Simulation summary

Y2W3O12 (C2/c) by r²SCAN -> volume 13.5 Å3/atom
CsCuGeTe3 (P4cc) by HSE -> volume 39.0 Å3/atom
K3TeSe2Cl (Amm2) by r²SCAN+rVV10 -> volume 32.7 Å3/atom
Cu5Te4 (Pmm2) by GGA-PBEsol -> volume 20.2 Å3/atom
MnAg4 (I4/m) by r²SCAN -> volume 16.9 Å3/atom
K2(NO3)(N3) (P-42_1m) by r²SCAN+rVV10 -> volume 14.9 Å3/atom
Sc2HfB6 (R-3m) by r²SCAN+rVV10 -> volume 9.9 Å3/atom
Li2YScC2 (P-4m2) by r²SCAN -> volume 13.8 Å3/atom
MnFeNi2B4 (Pmm2) by r²SCAN -> volume 8.1 Å3/atom
Lu2Sc2SiBiTe2 (Cmmm) by r²SCAN -> volume 25.8 Å3/atom
Sc2InS4 (C2/m) by r²SCAN -> volume 23.4 Å3/atom
SrWSiN4 (Pca21) by r²SCAN -> volume 16.1 Å3/atom